Simulation summary

DD-PBE0+SOC gives SeO3 (P21/c) a theoretical smallest direct gap of 6.417 eV.

MACE-MPA-0 (machine-learned potential) gives CdAl₄P₄Se (R3m) a bulk elastic modulus of 82 GPa.

PBEsol on HSE06 bands + SOC predicts that the scandium gallium aluminum nitride ScGa₂AlN₄ (Pmm2) (uniaxially strained by +2% along [100]) has a μn (directional avg., T = 300 K) of 861.2 cm² V⁻¹ s⁻¹, a longitudinal electron mobility (parallel to stress, 300 K) of 1004 cm² V⁻¹ s⁻¹ and a μn (⊥ stress, avg., 300 K) of 789.9 cm² V⁻¹ s⁻¹.

HSE06+BSE gives CuC₄N₃ (Ima2) (using the AgC₄N₃ cell parameters) a lowest direct exciton binding energy of 1.542 eV, an energy of the first bright exciton of 3.208 eV and a refractive index at 589 nm including excitonic effects of 2.119.